Calculated properties

crystal & symmetry & system & method & remark & result \\
\hline
two-atom system of uncharged S and K in free space & - & lowest electronic state found, head-on collision, by centre-of-mass energy & scalar-relativistic r²SCAN & not checked against measurements & apsis of the collision at 1 eV 1.876 Å; apsis of the collision at 3 eV 1.755 Å; apsis of the collision at 10 eV 1.512 Å; apsis of the collision at 30 eV 1.232 Å; apsis of the collision at 100 eV 0.959 Å; apsis of the collision at 300 eV 0.694 Å \\
Si-substituted Pca2₁ ZrO$_{2}$, 6.25% of cation sites & - & clamped to the polar phase's (111) plane at -1% biaxial strain, in its own lowest orientation, one quasi-random Zr30Si2O64 cell & GGA-PBEsol & not checked against measurements & pseudocubic lattice parameter, shortest axis 5.022 Å; b$_{pc}$ (a$_{pc}$ ≤ b$_{pc}$ ≤ c$_{pc}$) 5.030 Å; longest pseudocubic axis 5.265 Å \\
Ge(SiH$_{3}$)(OH)$_{2}$-SiH$_{3}$ + H$_{2}$O$_{2}$ reaction in water (Ge–Si bond oxidation, cluster model of SiGe) & - & 4 further explicit waters, etchant at 1 mol/L, multistep oxidation & PBE0-D3(BJ)/SMD//B3LYP-D4 & this method missed its lab check & free energy of the pre-reaction complex with respect to the isolated reactants at 25 °C 11.2 kJ/mol; Gibbs energy change on forming the intermediate (bond not yet broken) from the isolated reactants at 25 °C 68.5 kJ/mol; Gibbs energy of the second transition state relative to the separated reactants (Ge-O forms, Ge-Si breaks, O-O breaks and 3 H transfers, 25 °C) 80.3 kJ/mol; product-complex free energy at 25 °C, referenced to the free reactants -426.2 kJ/mol \\
clean Ir(111) & - & F atom (bonded to Ir of the surface; one of 3 alike) of reacted SF6 (split into F3S (on Ir) and 3 × F (on Ir)), coverage 0.98 per nm² & r²SCAN ΔSCF on r²SCAN+rVV10 geometries & not checked against measurements; other products may be lower & BE(F 1s) + Φ(adsorbate-free surface) − BE(F 1s, F bonded to S in SF$_{6}$ gas) -7.36 eV; F 1s CLS in the initial-state approximation, relative to F bonded to S in gas-phase SF$_{6}$, after addition of the adsorbate-free slab's work function -3.00 eV; final-state contribution to the F 1s core-level shift relative to F bonded to S in gas-phase SF$_{6}$, with the work function of the adsorbate-free surface added -4.36 eV \\
gaseous Ni(SiH3)2(PF3)3 & - & - & ωB97X-D3(BJ) & - & dipole moment μ 0.00 D \\
CH$_{2}$CHCCH* + O* → CHCHCCH* + OH* on Rh(211) & - & - & harmonic transition-state theory on rev-vdW-DF2 & this method missed its lab check on barriers & log10 of the forward rate constant in s⁻¹ at 200 °C, per site at unit coverages 0.6; log10 of the forward rate constant in s⁻¹ at 300 °C, per site at unit coverages 2.7; log10 of the forward rate constant in s⁻¹ at 400 °C, per site at unit coverages 4.2; log10(k$_{rev}$/s⁻¹) at 300 °C, per site at unit coverages 0.9 \\
zinc-blende Si$_{0.5}$Ge$_{0.5}$ & - & vanadium interstitial, an ordered alloy, in its lowest form at each charge & DD-r²SCAN & the spin is unsure; not checked against measurements & defect relaxation volume for q = 0 4.0 Å3; strain derivative of the formation energy in charge state 0 under tensile biaxial strain in the (001) plane -28 meV/%; dE_f/dε for uniaxial stress ∥ [110] (ε > 0 in tension, q = 0, min. over orientations) -21 meV/%; maximum ∂E$_{form}$/∂ε over orientations, uniaxial tension along [110] with lateral relaxation, charge state 0 -7 meV/% \\
clean GaAs(111)A-2×2 & - & reaction CBr4(g) → CBr3* + Br* (dissociative adsorption; CBr3 goes to the As atom and Br to the Ga atom) at two bonded surface atoms (bare Ga and bare As), 1.66 nm² cell & r²SCAN+rVV10 & not checked against measurements & reactant adsorption energy (negative if bound) -0.62 eV; reaction energy relative to the separated reactants, product at the best site found -1.24 eV \\
IrSi & Pnma & stoichiometric crystal & r²SCAN + transition-state theory with r²SCAN vibrations & this method missed its lab check on diffusion in compounds; the perfect crystal would probably distort at 0 K; the crystal distorts easily, so it may depend on the cell; may not be converged with the cell's size; a lower path may exist & local Arrhenius slope at 300 °C, as an activation energy, of the net-transport (not tracer) diffusivity of Ir in the b direction 3.78 eV; lg D of Ir parallel to b at 100 °C, mass-transport diffusivity rather than tracer diffusivity, D in cm² s⁻¹ -55.5; lg D of Ir parallel to b at 300 °C, mass-transport diffusivity rather than tracer diffusivity, D in cm² s⁻¹ -37.6; lg D of Ir parallel to b at 400 °C, mass-transport diffusivity rather than tracer diffusivity, D in cm² s⁻¹ -32.7; D$_{0}$ of Ir for net transport (not tracer), ∥ b 4e-05 cm²/s; activation volume of the non-tracer, net-transport diffusivity of Ir in the [010] direction 0.35 atomic volumes \\
Si dangling bond (backed by three Si) near the interface of HfO2/SiO2 on Si(001) (model 2) & - & 0.6 Å into the Si from interface 1, the upper (001) face of Si against SiO2, total charge 0, reaction: Si• + H2 → Si-H + H & RPBE & one path at one site in one model; the end is hardly a minimum; the products have a lower arrangement; the same calculation in HSE06 missed its lab check & relative energy of the final state (zero: separated neutral dangling bond and H$_{2}$ gas molecule) 1.35 eV \\
the reaction CH3N(CH3)CH2CHN(CH3)CH3* → CH3N(CH3)CH2CN(CH3)CH3* + H* on Al/Ni-terminated NiAl(110) & - & - & rev-vdW-DF2 & not checked against measurements & ΔE$_{rxn}$ (species adsorbed separately) 0.24 eV \\
non-crystalline SiOₓ of composition x = 1.5 (Si$_{44}$O$_{66}$ cell) & - & reaction Si-Si + NH3 → Si-NH2 + H-Si of one molecule with one Si-Si bond, at one 2.29 Å bond picked as typical, with the attacked Si bonded to 2 O and 2 Si, and the leaving Si to 1 O and 3 Si at angles of 101°, 104° and 110° to the bond & r²SCAN+rVV10 & the glass is a bond-switching model; other bonds change too & ZPE correction to the TS energy (relative to the gas-phase molecule and the empty glass) -0.02 eV \\